formula & system & method & remark & thermochemical threshold energy at 0 K [eV] \\
\hline
the gas-phase dissociative ionization e⁻ + MoO2H(iPr-amd) → Mo(O)H(iPr-amd) + O⁺ + 2 e⁻ & iPr-amd: N,N'-diisopropylacetamidinato & ωB97M-V//ωB97X-D3(BJ) & not checked against measurements; a ground state's spin is unsure & 19.89 \\